Calculated properties

gallium(III) arsenide (GaAs), silicon-hydrogen pair (Si<sub>Ga</sub>–H<sub>i</sub>), charge +1, spin 1/2, about C3v symmetry, nucleus: As with 4 Ga at 2.44 to 2.45 Å, 8.5 Å from the atom with the most spin, mean of 3 alike by r2SCAN on HSE06 geometries (remark: this charge is never the stable one) -> ⁷⁵As NQCC 6.94 MHz, local spin population from Voronoi analysis 0.008 electrons